DFT results

Task: estimate the DD-r2SCAN result for In on Hf's site next to interstitial Li in monoclinic HfO2 (space group P21/c) (in its lowest form at each charge) (remark: not checked against measurements).
Answer: charge-state transition level (+/0) referenced to the VBM 0.74 eV, dε(+1/0)/dP, referenced to the VBM -4 meV/GPa and ∂(E<sub>CBM</sub> − ε(+1/0))/∂P 12 meV/GPa

Task: estimate the DFT (r2SCAN) result for the N<sub>O</sub>-Zn<sub>Ga</sub> associate in monoclinic IGZO (InGaZnO<sub>4</sub>) (space group P2/m) (cation-ordered structure, O site coordinated by 2 Ga + 2 Zn, average distance 1.99 Å, total magnetic moment 2 μB for q = +2 and 1 μB for q = +1, metastable configuration for q = +1) (remark: one charge is never the lowest (negative U); this method missed its lab check).
Answer: charge-state transition level (2+/+) referenced to the VBM 0.93 eV and charge-state transition level (2+/+) under the CBM 0.86 eV

Task: estimate the DFT (r2SCAN) result for S on O's site next to Zr on Si's site in α-quartz SiO2 (space group P3221) (net spin 1 μB at charge +1 and 0 μB at charge 0) (remark: it has rearranged away from the named sites; this method missed its lab check).
Answer: charge-state transition level (+/0) referenced to the VBM 1.42 eV and charge-state transition level (+/0) under the CBM 5.18 eV

Q: What does DFT (r2SCAN) give for the Sb<sub>Ga</sub> defect in 3C-gallium phosphide (M<sub>tot</sub> = 0 μ_B at q = 0, M<sub>tot</sub> = 1 μ_B at q = -1) (remark: one charge would lose its carrier to a band; this method missed its lab check)?
A: The charge-state transition level (0/−) referenced to the VBM is 1.85 eV and the charge-state transition level (0/−) under the CBM is 0.00 eV.